a-HfO2-coated MoS2 monolayer, Hf atom (bonded to 6 O at 2.05 to 2.23 Å; 2.4 Å from the defect's centre; 5.5 Å into the amorphous HfO2 from the interface) at an O vacancy (charge +2; 6.1 Å into the amorphous HfO2 from the interface) in a stack
functional: HSE06 ΔSCF on HSE06+D3(BJ) geometries
remark: atoms' shifts narrowly missed their lab check; one small model of the interface; includes a wider rearrangement of the stack; the frozen core made Hf's shifts 21% too large in test molecules
core-level Hf 4f binding-energy shift (relative to the same atom without the defect): 0.82 eV

tungsten-doped R3m InGaZnO4 with a dopant concentration of 1.4×10²¹ cm⁻³ (11.1% of the gallium sites), crystal with Ga and Zn in separate layers, periodic array of neutral dopants, at the undoped r2SCAN lattice, site symmetry m, no spin-orbit coupling
functional: HSE06 on r2SCAN geometries
remark: this method missed its lab check; another form is close in energy, and other methods may prefer it
calculated change in the band gap (undoped host with as many electrons in jellium): -0.130 eV
rise of the absorption edge (undoped host with as many electrons in jellium): 1.257 eV
optical effective mass (undoped host with as many electrons in jellium): 0.443 m_e
unscreened plasma energy (undoped host with as many electrons in jellium): 2.06 eV

clean W(110), tris(dimethylamino)silane adsorbed on a full inhibitor layer of butanethiol (bound by BuSH → C4H9* + S* + ½ H2; 2.7 per nm²), less one molecule per cell,, 1.48 nm² cell
functional: r2SCAN+rVV10
remark: not checked against measurements
molecular adsorption energy (negative if bound): -0.94 eV

amorphous HfO2 on an amorphous InGaZnO4 substrate, O atom (bonded to 2 Ga at 1.84 to 1.88 Å and 1 In at 2.07 Å; 4.5 Å from the defect's centre; 4.3 Å into the amorphous InGaZnO4 from the interface) at an O vacancy (charge +2; 6.5 Å into the amorphous InGaZnO4 from the interface) in a stack
functional: r2SCAN ΔSCF on HSE06 geometries
remark: atoms' shifts narrowly missed their lab check; one small model of the interface
core-level O 1s binding-energy shift (relative to the same atom without the defect): 0.49 eV